Simulation summary

r²SCAN gives a substitutional indium impurity at the palladium site (In_Pd) (10-fold site) in Hf2VPd2Ni2As4 (space group Pm, No. 6) (substituted fraction x = 1/6) a substitution energy E_sub of 2.21 eV.

vdW-DF-cx gives Br substituting for Cl (site 1 of 2) in Cs2NbOCl5 (space group I4mm) (1 in 20) (remark: doubtful: it includes the strain energy of another functional's geometry) a substitution energy E_sub of 0.38 eV.

rVV10 gives Bi substituting for Pt in 1T-PtSe2 (space group P-3m1) (1 in 9) (remark: doubtful: it relaxed to a cell whose proportions differ from the given one's by over 8%) a substitution energy E_sub of 1.19 eV.

GGA-PBEsol gives a substitutional platinum impurity at the niobium site (Pt_Nb) in rock-salt NbC (space group Fm-3m, No. 225) (substituted fraction x = 1/27) (remark: doubtful) a substitution energy E_sub of 4.96 eV.